Relaxed structures from a DFT study of Y on Co's site at the basal ⟨a⟩ edge dislocation in Co (P63/mmc)

They can include metastable forms and reference structures, such as a clean host or a free molecule. Learned potentials proposed many of the starting structures, and made any amorphous part.

The defect in the perfect supercell (Co255Y, net moment 419.3 μB), relaxed in RPBE with the first 22 atoms held:
256
Lattice="20.1267 0 0 10.0633 16.312 0 0 0 8.7151" pbc="T T T"
Co 8.805 6.117 0.726
Co 11.321 6.117 0.726
Co 18.869 10.195 0.726
Co 21.385 10.195 0.726
Co 10.063 0 1.453
Co 10.063 4.078 1.453
Co 20.127 12.234 1.453
Co 10.063 2.039 2.905
Co 10.063 6.117 2.905
Co 20.127 10.195 2.905
Co 20.126 14.273 2.905
Co 8.805 6.117 5.084
Co 11.321 6.117 5.084
Co 18.869 10.195 5.084
Co 21.385 10.195 5.084
Co 10.063 0 5.81
Co 10.063 4.078 5.81
Co 20.127 12.234 5.81
Co 10.063 2.039 7.263
Co 10.063 6.117 7.263
Co 20.127 10.195 7.263
Co 20.126 14.273 7.263
Co 6.308 2.044 0.724
Co 8.811 2.042 0.725
Co 11.317 2.041 0.725
Co 13.819 2.044 0.725
Co 3.81 2.057 0.727
Co 16.318 2.055 0.727
Co 18.788 2.187 0.699
Co 21.467 2.189 0.699
Co 3.781 6.131 0.726
Co 6.293 6.118 0.727
Co 13.834 6.118 0.727
Co 16.346 6.131 0.727
Co 18.864 6.132 0.732
Co 21.389 6.132 0.732
Co 6.282 10.18 0.726
Co 8.801 10.18 0.732
Co 11.326 10.179 0.732
Co 13.845 10.18 0.726
Co 16.356 10.193 0.727
Co 23.898 10.193 0.727
Co 8.725 14.124 0.699
Co 11.404 14.124 0.697
Co 13.874 14.255 0.726
Co 16.372 14.267 0.724
Co 18.875 14.27 0.725
Co 21.381 14.271 0.725
Co 23.883 14.267 0.724
Co 26.382 14.255 0.727
Co 17.452 -0.001 1.444
Co 12.741 16.31 1.446
Y 0.002 0 1.467
Co 5.085 -0.001 1.45
Co 7.57 0 1.452
Co 12.556 0 1.452
Co 15.041 0 1.45
Co 2.54 4.117 1.47
Co 5.045 4.088 1.455
Co 7.553 4.08 1.453
Co 12.572 4.08 1.453
Co 15.079 4.088 1.455
Co 17.584 4.116 1.47
Co 20.125 4.1 1.46
Co 7.545 8.149 1.455
Co 10.062 8.149 1.454
Co 12.579 8.149 1.455
Co 5.03 8.156 1.457
Co 15.094 8.155 1.458
Co 17.608 8.162 1.455
Co 20.125 8.162 1.454
Co 22.642 8.162 1.455
Co 10.062 12.211 1.46
Co 12.604 12.194 1.471
Co 15.109 12.223 1.455
Co 17.617 12.231 1.453
Co 22.635 12.232 1.453
Co 25.143 12.223 1.455
Co 27.647 12.194 1.47
Co 2.488 2.014 2.897
Co 5.034 2.044 2.904
Co 7.553 2.041 2.904
Co 12.575 2.041 2.904
Co 15.094 2.044 2.904
Co 17.64 2.014 2.898
Co 5.032 6.116 2.908
Co 7.548 6.113 2.907
Co 12.579 6.113 2.907
Co 15.095 6.116 2.908
Co 17.608 6.141 2.913
Co 20.127 6.131 2.917
Co 22.646 6.141 2.913
Co 7.544 10.171 2.913
Co 10.064 10.181 2.917
Co 12.583 10.17 2.913
Co 15.096 10.195 2.908
Co 17.612 10.198 2.907
Co 22.642 10.198 2.907
Co 25.159 10.195 2.908
Co 12.552 14.297 2.897
Co 15.098 14.267 2.904
Co 17.616 14.271 2.904
Co 22.639 14.271 2.904
Co 25.158 14.268 2.904
Co 27.704 14.297 2.898
Co 20.126 2.183 3.011
Co 10.064 14.129 3.012
Co 3.814 -0.001 3.639
Co 6.31 -0.001 3.631
Co 8.81 0 3.632
Co 11.315 0 3.632
Co 13.816 0 3.631
Co 16.312 0 3.638
Co 3.779 4.077 3.632
Co 6.293 4.077 3.632
Co 8.806 4.078 3.632
Co 11.318 4.078 3.632
Co 13.831 4.077 3.632
Co 16.346 4.077 3.633
Co 21.405 4.114 3.65
Co 6.286 8.147 3.634
Co 8.803 8.148 3.634
Co 11.32 8.148 3.634
Co 13.838 8.147 3.634
Co 16.349 8.164 3.634
Co 18.866 8.163 3.634
Co 21.384 8.163 3.634
Co 23.901 8.164 3.634
Co 8.782 12.197 3.65
Co 13.842 12.234 3.633
Co 16.357 12.234 3.632
Co 18.87 12.234 3.632
Co 21.382 12.234 3.631
Co 23.895 12.234 3.632
Co 26.409 12.234 3.632
Co 18.845 4.114 3.65
Co 11.343 12.196 3.65
Co 11.394 16.31 3.774
Co 28.86 16.31 3.771
Co 3.781 2.047 5.076
Co 6.298 2.039 5.081
Co 8.809 2.04 5.082
Co 11.319 2.04 5.082
Co 13.83 2.039 5.081
Co 16.347 2.046 5.076
Co 18.863 2.056 5.134
Co 21.391 2.057 5.134
Co 3.777 6.122 5.084
Co 6.291 6.114 5.085
Co 13.836 6.114 5.085
Co 16.349 6.122 5.085
Co 18.869 6.132 5.099
Co 21.384 6.131 5.098
Co 6.286 10.189 5.084
Co 8.807 10.18 5.098
Co 11.321 10.18 5.099
Co 13.841 10.189 5.084
Co 16.355 10.197 5.085
Co 23.899 10.197 5.085
Co 8.8 14.254 5.135
Co 11.329 14.254 5.135
Co 13.845 14.265 5.076
Co 16.362 14.272 5.081
Co 18.873 14.272 5.082
Co 21.382 14.272 5.082
Co 23.894 14.272 5.081
Co 26.411 14.264 5.076
Co 0 -0.001 5.837
Co 2.567 0 5.826
Co 5.06 0 5.809
Co 7.561 0 5.809
Co 12.565 0 5.808
Co 15.065 -0.001 5.809
Co 17.559 -0.001 5.825
Co 2.527 4.098 5.814
Co 5.036 4.08 5.81
Co 7.55 4.078 5.809
Co 12.575 4.078 5.809
Co 15.088 4.08 5.81
Co 17.597 4.097 5.815
Co 20.125 4.089 5.817
Co 7.543 8.149 5.811
Co 10.062 8.144 5.81
Co 12.58 8.148 5.811
Co 5.03 8.155 5.812
Co 15.094 8.155 5.812
Co 17.607 8.163 5.811
Co 20.125 8.166 5.81
Co 22.643 8.162 5.811
Co 7.534 12.213 5.815
Co 10.062 12.221 5.817
Co 12.591 12.213 5.815
Co 15.1 12.231 5.81
Co 17.614 12.234 5.809
Co 22.638 12.234 5.809
Co 25.151 12.231 5.81
Co 5.049 2.047 7.259
Co 7.557 2.041 7.26
Co 12.57 2.042 7.259
Co 15.078 2.047 7.26
Co 20.127 2.018 7.328
Co 2.549 2.059 7.263
Co 17.578 2.059 7.264
Co 5.036 6.119 7.261
Co 7.549 6.114 7.263
Co 12.578 6.113 7.263
Co 15.091 6.118 7.262
Co 17.602 6.135 7.267
Co 20.127 6.144 7.271
Co 22.651 6.135 7.267
Co 7.539 10.177 7.267
Co 10.063 10.168 7.272
Co 12.588 10.176 7.267
Co 15.1 10.192 7.262
Co 17.613 10.198 7.263
Co 22.641 10.198 7.262
Co 25.154 10.192 7.261
Co 10.065 14.293 7.328
Co 12.613 14.252 7.263
Co 15.113 14.265 7.259
Co 17.621 14.27 7.26
Co 22.634 14.27 7.259
Co 25.142 14.265 7.259
Co 27.642 14.252 7.264
Co 1.361 -0.001 7.896
Co 18.765 -0.002 7.897
Co 3.83 -0.001 7.986
Co 6.316 -0.001 7.984
Co 8.812 0 7.988
Co 11.313 0 7.988
Co 13.809 0 7.984
Co 16.296 -0.001 7.986
Co 3.78 4.093 7.995
Co 6.294 4.081 7.988
Co 8.806 4.079 7.988
Co 11.317 4.079 7.988
Co 13.83 4.081 7.989
Co 16.344 4.093 7.995
Co 18.864 4.117 7.972
Co 21.387 4.117 7.972
Co 6.286 8.149 7.99
Co 8.802 8.148 7.99
Co 11.321 8.147 7.99
Co 13.838 8.149 7.991
Co 16.349 8.161 7.991
Co 18.866 8.163 7.99
Co 21.385 8.164 7.99
Co 23.901 8.162 7.99
Co 8.801 12.193 7.972
Co 11.323 12.193 7.973
Co 13.844 12.218 7.995
Co 16.358 12.23 7.989
Co 18.87 12.233 7.988
Co 21.381 12.233 7.988
Co 23.893 12.23 7.988
Co 26.407 12.218 7.995
